Simulation summary

tetragonal germanium dioxide, substitutional arsenic on the germanium site paired with substitutional fluorine on the oxygen site, charge +1, spin 1/2, about Cs symmetry, nucleus: As with 5 O at 1.78 to 1.94 Å, part of the defect and with the most spin by r2SCAN on HSE06 geometries (remark: this charge is never the stable one; the isotropic part lacks core polarization; in a test radical the isotropic part was over 25% off the all-electron value) -> A<sub>iso</sub>(⁷⁵As) 6533 MHz, ⁷⁵As anisotropic hyperfine constant b (A∥ = a + 2b) 58.5 MHz
cubic gallium arsenide, interstitial cobalt, charge +1, spin 1, about Td symmetry, nucleus: As with 4 Ga at 2.41 to 2.46 Å, 4.98 Å from the atom with the most spin, mean of 4 alike by HSE06 hybrid DFT (remark: the isotropic part lacks core polarization; in a test radical the isotropic part was over 25% off the all-electron value) -> A<sub>iso</sub>(⁷⁵As) -2.06 MHz, ⁷⁵As anisotropic hyperfine constant b (A∥ = a + 2b) -0.02 MHz
wurtzite gallium nitride (space group #186), substitutional arsenic on the nitrogen site paired with substitutional beryllium on the gallium site, charge 0, spin 1/2, about Cs symmetry, nucleus: As with 1 Be at 2.28 Å and 3 Ga at 2.29 to 2.30 Å, part of the defect and with the most spin by DD-PBE0 on HSE06 geometries (remark: the isotropic part lacks core polarization) -> A<sub>iso</sub>(⁷⁵As) 179 MHz, ⁷⁵As anisotropic hyperfine constant b (A∥ = a + 2b) 190 MHz